Simulation summary

formula  system  method  remark  result
gas-phase proton-transfer reaction MoCl₄ + PH₃ → Mo(PH₂)Cl₃ + HCl  -  transition-state theory with Eckart tunneling on ωB97M-V//ωB97X-D3(BJ)  this method missed its lab check on rates  log10 rate constant (cm3 molecule-1 s-1, 100 °C, high-P limit) -26.4; log10 rate constant (cm3 molecule-1 s-1, 200 °C, high-P limit) -23.6; log10 rate constant (cm3 molecule-1 s-1, 300 °C, high-P limit) -21.7; log10 rate constant (cm3 molecule-1 s-1, 400 °C, high-P limit) -20.3
gas-phase silyl group transfer between GeH₄ and SiHCl₃ producing GeH₃SiCl₃ and H₂  -  transition-state theory with Eckart tunneling on ωB97M-V//ωB97X-D3(BJ)  not checked against measurements  log10 rate constant (cm3 molecule-1 s-1, 100 °C, high-P limit) -52.3; log10 rate constant (cm3 molecule-1 s-1, 200 °C, high-P limit) -44.1; log10 rate constant (cm3 molecule-1 s-1, 300 °C, high-P limit) -38.8; log10 rate constant (cm3 molecule-1 s-1, 400 °C, high-P limit) -34.9
the gas-phase addition MoOCl3 + BCl3 → Mo(BCl2O)Cl4  -  transition-state theory with Eckart tunneling on PBE0-D3(BJ)//ωB97X-D3(BJ)  not checked against measurements; may be far slower at low pressure  log10 rate constant (cm3 molecule-1 s-1, 100 °C, high-P limit) -15.7; log10 rate constant (cm3 molecule-1 s-1, 200 °C, high-P limit) -15.6; log10 rate constant (cm3 molecule-1 s-1, 300 °C, high-P limit) -15.6; log10 rate constant (cm3 molecule-1 s-1, 400 °C, high-P limit) -15.5
gas-phase abstraction MoO2(acac)2 + CH3 → MoO2(CH3C(O)CHC(CH2)O)(acac) + CH4  acac: acetylacetonate  transition-state theory with Eckart tunneling on PW6B95-D3(BJ)//ωB97X-D3(BJ)  not checked against measurements  log10 rate constant (cm3 molecule-1 s-1, 100 °C, high-P limit) -16.4; log10 rate constant (cm3 molecule-1 s-1, 200 °C, high-P limit) -15.9; log10 rate constant (cm3 molecule-1 s-1, 300 °C, high-P limit) -15.5; log10 rate constant (cm3 molecule-1 s-1, 400 °C, high-P limit) -15.1
gas-phase proton-transfer reaction GeCl₂(OH)₂ + H₂O → GeCl(OH)₃ + HCl  -  transition-state theory with Eckart tunneling on PW6B95-D3(BJ)//ωB97X-D3(BJ)  the same calculation in ωB97M-V missed its lab check on rates; part of the path wasn't followed, so the barrier may be higher  log10 rate constant (cm3 molecule-1 s-1, 100 °C, high-P limit) -22.2; log10 rate constant (cm3 molecule-1 s-1, 200 °C, high-P limit) -20.6; log10 rate constant (cm3 molecule-1 s-1, 300 °C, high-P limit) -19.5; log10 rate constant (cm3 molecule-1 s-1, 400 °C, high-P limit) -18.7
the gas-phase silylation Ti(N(CH3)2)4 + SiH2Cl2 → Ti(N(CH3)2)3(SiHCl2) + HN(CH3)2  -  transition-state theory with Eckart tunneling on PW6B95-D3(BJ)//ωB97X-D3(BJ)  not checked against measurements; part of the path wasn't followed, so the barrier may be higher  log10 rate constant (cm3 molecule-1 s-1, 100 °C, high-P limit) -24.5; log10 rate constant (cm3 molecule-1 s-1, 200 °C, high-P limit) -22.7; log10 rate constant (cm3 molecule-1 s-1, 300 °C, high-P limit) -21.4; log10 rate constant (cm3 molecule-1 s-1, 400 °C, high-P limit) -20.5
the gas-phase oxidative addition RuCl2(CO)2 + CH4 → RuH(CH3)Cl2(CO)2  -  transition-state theory with Eckart tunneling on PW6B95-D3(BJ)//ωB97X-D3(BJ)  the same calculation in ωB97M-V missed its lab check on rates; a lower saddle may exist; may be far slower at low pressure  log10 rate constant (cm3 molecule-1 s-1, 100 °C, high-P limit) -32.8; log10 rate constant (cm3 molecule-1 s-1, 200 °C, high-P limit) -28.6; log10 rate constant (cm3 molecule-1 s-1, 300 °C, high-P limit) -25.8; log10 rate constant (cm3 molecule-1 s-1, 400 °C, high-P limit) -23.8
gas-phase proton-transfer reaction Ta(CH₃)₃Cl₂ + HCl → Ta(CH₃)₂Cl₃ + CH₄  -  transition-state theory with Eckart tunneling on PW6B95-D3(BJ)//ωB97X-D3(BJ)  the same calculation in ωB97M-V missed its lab check on rates  log10 rate constant (cm3 molecule-1 s-1, 100 °C, high-P limit) -18.0; log10 rate constant (cm3 molecule-1 s-1, 200 °C, high-P limit) -17.0; log10 rate constant (cm3 molecule-1 s-1, 300 °C, high-P limit) -16.3; log10 rate constant (cm3 molecule-1 s-1, 400 °C, high-P limit) -15.7
gas-phase proton-transfer reaction Ti(CH₃O)₂I₂ + CH₃OH → Ti(CH₃O)₃I + HI  -  transition-state theory with Eckart tunneling on r²SCAN-D4//ωB97X-D3(BJ)  the same calculation in ωB97M-V missed its lab check on rates  log10 rate constant (cm3 molecule-1 s-1, 100 °C, high-P limit) -12.8; log10 rate constant (cm3 molecule-1 s-1, 200 °C, high-P limit) -13.2; log10 rate constant (cm3 molecule-1 s-1, 300 °C, high-P limit) -13.5; log10 rate constant (cm3 molecule-1 s-1, 400 °C, high-P limit) -13.6
Co(acac)2(g) + CH₃(g) → Co(CH₃C(O)CHC(CH₂)O)(acac)(g) + CH₄(g)  acac: acetylacetonate  transition-state theory with Eckart tunneling on PW6B95-D3(BJ)//ωB97X-D3(BJ)  not checked against measurements  log10 rate constant (cm3 molecule-1 s-1, 100 °C, high-P limit) -16.0; log10 rate constant (cm3 molecule-1 s-1, 200 °C, high-P limit) -15.4; log10 rate constant (cm3 molecule-1 s-1, 300 °C, high-P limit) -14.9; log10 rate constant (cm3 molecule-1 s-1, 400 °C, high-P limit) -14.6
protonolysis channel of the gas-phase NbCl₅ + CH₃C(O)OH reaction leading to Nb(CH₃C(O)O)Cl₄ + HCl  -  transition-state theory with Eckart tunneling on r²SCAN-D4//ωB97X-D3(BJ)  the same calculation in ωB97M-V missed its lab check on rates; overstated, as the saddle lies below the reactants  log10 rate constant (cm3 molecule-1 s-1, 100 °C, high-P limit) -14.0; log10 rate constant (cm3 molecule-1 s-1, 200 °C, high-P limit) -14.0; log10 rate constant (cm3 molecule-1 s-1, 300 °C, high-P limit) -13.9; log10 rate constant (cm3 molecule-1 s-1, 400 °C, high-P limit) -13.8
vapor-phase conversion of WO₂Cl₂ and AlH(CH₃)₂ into WH(O)₂Cl and Al(CH₃)₂Cl by exchange of ligands  -  transition-state theory with Eckart tunneling on PW6B95-D3(BJ)//ωB97X-D3(BJ)  not checked against measurements; in ωB97M-V at 300 °C it's limited by collisions, so only an upper bound; overstated, as the saddle lies below the reactants  log10 rate constant (cm3 molecule-1 s-1, 100 °C, high-P limit) -9.5; log10 rate constant (cm3 molecule-1 s-1, 200 °C, high-P limit) -9.4; log10 rate constant (cm3 molecule-1 s-1, 300 °C, high-P limit) -9.4; log10 rate constant (cm3 molecule-1 s-1, 400 °C, high-P limit) -9.6
gas-phase silyl group transfer between HfF₄ and SiHCl₃ producing Hf(SiCl₃)F₃ and HF  -  transition-state theory with Eckart tunneling on PBE0-D3(BJ)//ωB97X-D3(BJ)  not checked against measurements  log10 rate constant (cm3 molecule-1 s-1, 100 °C, high-P limit) -40.3; log10 rate constant (cm3 molecule-1 s-1, 200 °C, high-P limit) -34.7; log10 rate constant (cm3 molecule-1 s-1, 300 °C, high-P limit) -31.1; log10 rate constant (cm3 molecule-1 s-1, 400 °C, high-P limit) -28.6
gas-phase protolysis Nb((CH3)3CN)(N(CH3)2)3 + (CH3)3CNH2 → Nb((CH3)3CNH)((CH3)3CN)(N(CH3)2)2 + HN(CH3)2  -  transition-state theory with Eckart tunneling on PW6B95-D3(BJ)//ωB97X-D3(BJ)  the same calculation in ωB97M-V missed its lab check on rates  log10 rate constant (cm3 molecule-1 s-1, 100 °C, high-P limit) -18.9; log10 rate constant (cm3 molecule-1 s-1, 200 °C, high-P limit) -18.4; log10 rate constant (cm3 molecule-1 s-1, 300 °C, high-P limit) -18.1; log10 rate constant (cm3 molecule-1 s-1, 400 °C, high-P limit) -17.8
gas-phase reaction MoH2Cp2 + SiCl(OSiH3)3 → MoHCp2Cl + SiH(OSiH3)3  second reactant: a molecular model of a chloride; surface modeled: silica  transition-state theory with Eckart tunneling on ωB97M-V//ωB97X-D3(BJ)  not checked against measurements; another path may be far faster  log10 rate constant (cm3 molecule-1 s-1, 100 °C, high-P limit) -37.1; log10 rate constant (cm3 molecule-1 s-1, 200 °C, high-P limit) -32.8; log10 rate constant (cm3 molecule-1 s-1, 300 °C, high-P limit) -29.9; log10 rate constant (cm3 molecule-1 s-1, 400 °C, high-P limit) -27.9
gas-phase ligand exchange CrO₂Cl₂ + (CH₃)₂NNH₂ → CrO₂(CH₃N(CH₃)NH)Cl + HCl  -  transition-state theory with Eckart tunneling on ωB97M-V//ωB97X-D3(BJ)  this method missed its lab check on rates; part of the path wasn't followed, so the barrier may be higher  log10 rate constant (cm3 molecule-1 s-1, 100 °C, high-P limit) -19.6; log10 rate constant (cm3 molecule-1 s-1, 200 °C, high-P limit) -18.8; log10 rate constant (cm3 molecule-1 s-1, 300 °C, high-P limit) -18.2; log10 rate constant (cm3 molecule-1 s-1, 400 °C, high-P limit) -17.8
gas-phase abstraction Cu(P(CH3)3)(acac) + OH → Cu(P(CH2)(CH3)2)(acac) + H2O  acac: acetylacetonate  transition-state theory with Eckart tunneling on r²SCAN-D4//ωB97X-D3(BJ)  not checked against measurements; in ωB97M-V at 300 °C it's limited by collisions, so only an upper bound; overstated, as the saddle lies below the reactants; the pair may be trapped as a complex  log10 rate constant (cm3 molecule-1 s-1, 100 °C, high-P limit) -9.3; log10 rate constant (cm3 molecule-1 s-1, 200 °C, high-P limit) -9.2; log10 rate constant (cm3 molecule-1 s-1, 300 °C, high-P limit) -9.2; log10 rate constant (cm3 molecule-1 s-1, 400 °C, high-P limit) -9.1
gas-phase oxidative addition Ru(acac)2(CO) + HI → RuH(acac)2I(CO)  acac: acetylacetonate  transition-state theory with Eckart tunneling on ωB97M-V//ωB97X-D3(BJ)  this method missed its lab check on rates; may be far slower at low pressure  log10 rate constant (cm3 molecule-1 s-1, 100 °C, high-P limit) -17.4; log10 rate constant (cm3 molecule-1 s-1, 200 °C, high-P limit) -16.6; log10 rate constant (cm3 molecule-1 s-1, 300 °C, high-P limit) -16.1; log10 rate constant (cm3 molecule-1 s-1, 400 °C, high-P limit) -15.7
the gas-phase protolysis IrClF5 + HCl → IrCl2F4 + HF  -  transition-state theory with Eckart tunneling on PBE0-D3(BJ)//ωB97X-D3(BJ)  the same calculation in ωB97M-V missed its lab check on rates; one step's saddle wasn't found in DFT; strong spin-orbit coupling is left out  log10 rate constant (cm3 molecule-1 s-1, 100 °C, high-P limit) -24.6; log10 rate constant (cm3 molecule-1 s-1, 200 °C, high-P limit) -21.9; log10 rate constant (cm3 molecule-1 s-1, 300 °C, high-P limit) -20.2; log10 rate constant (cm3 molecule-1 s-1, 400 °C, high-P limit) -18.9
gas-phase proton-transfer reaction TaI₅ + HBr → TaBrI₄ + HI  -  transition-state theory with Eckart tunneling on PW6B95-D3(BJ)//ωB97X-D3(BJ)  the same calculation in ωB97M-V missed its lab check on rates  log10 rate constant (cm3 molecule-1 s-1, 100 °C, high-P limit) -14.3; log10 rate constant (cm3 molecule-1 s-1, 200 °C, high-P limit) -14.1; log10 rate constant (cm3 molecule-1 s-1, 300 °C, high-P limit) -13.9; log10 rate constant (cm3 molecule-1 s-1, 400 °C, high-P limit) -13.8
gas-phase protolysis NiCp2 + PH3 → Ni(PH2)Cp + CpH  -  transition-state theory with Eckart tunneling on PW6B95-D3(BJ)//ωB97X-D3(BJ)  the same calculation in ωB97M-V missed its lab check on rates  log10 rate constant (cm3 molecule-1 s-1, 100 °C, high-P limit) -31.1; log10 rate constant (cm3 molecule-1 s-1, 200 °C, high-P limit) -27.2; log10 rate constant (cm3 molecule-1 s-1, 300 °C, high-P limit) -24.6; log10 rate constant (cm3 molecule-1 s-1, 400 °C, high-P limit) -22.7
the gas-phase abstraction Cu(iPr-amd) + Cl → Cu(CH3CH(CH3)NC(CH2)NCH(CH3)CH3) + HCl  iPr-amd: N,N'-diisopropylacetamidinate  transition-state theory with Eckart tunneling on ωB97M-V//ωB97X-D3(BJ)  not checked against measurements; a lower saddle may exist; the pair may be trapped as a complex  log10 rate constant (cm3 molecule-1 s-1, 100 °C, high-P limit) -10.3; log10 rate constant (cm3 molecule-1 s-1, 200 °C, high-P limit) -10.6; log10 rate constant (cm3 molecule-1 s-1, 300 °C, high-P limit) -10.7; log10 rate constant (cm3 molecule-1 s-1, 400 °C, high-P limit) -10.8
gas-phase addition Mo((CH3)3CN)2Cl2 + BCl3 → Mo(BCl2NC(CH3)3)((CH3)3CN)Cl3  -  transition-state theory with Eckart tunneling on PBE0-D3(BJ)//ωB97X-D3(BJ)  not checked against measurements; may be far slower at low pressure  log10 rate constant (cm3 molecule-1 s-1, 100 °C, high-P limit) -18.5; log10 rate constant (cm3 molecule-1 s-1, 200 °C, high-P limit) -18.0; log10 rate constant (cm3 molecule-1 s-1, 300 °C, high-P limit) -17.7; log10 rate constant (cm3 molecule-1 s-1, 400 °C, high-P limit) -17.4
the gas-phase ligand exchange Rh(CH3)F5 + Al(CH3)3 → Rh(CH3)2F4 + Al(CH3)2F  -  transition-state theory with Eckart tunneling on PBE0-D3(BJ)//ωB97X-D3(BJ)  not checked against measurements; in ωB97M-V at 300 °C it's limited by collisions, so only an upper bound; a species has a lower, rearranged form; needs a change of spin, so may be far slower; a far lower saddle may exist; overstated, as the saddle lies below the reactants; the pair may be trapped as a complex; a path in another spin may be far faster; a species is a high-lying quartet, not what would really form  log10 of the second-order rate constant (cm^3 molecule^-1 s^-1) for the S = 3/2 pathway at 100 °C in the infinite-pressure limit -9.5; log10 of the second-order rate constant (cm^3 molecule^-1 s^-1) for the S = 3/2 pathway at 200 °C in the infinite-pressure limit -9.5; log10 of the second-order rate constant (cm^3 molecule^-1 s^-1) for the S = 3/2 pathway at 300 °C in the infinite-pressure limit -9.4; log10 of the second-order rate constant (cm^3 molecule^-1 s^-1) for the S = 3/2 pathway at 400 °C in the infinite-pressure limit -9.4